DFT results

Formula & Space group & System & Theory & Work function Φ [eV] \\
\hline
Rh$_2$B & #58 & (001) surface plane, 6.3 Å film & PBEsol & 5.1 \\
Sc5C & R-3m & (11-20) surface, 9.8 Å film & r2SCAN & 3.1 \\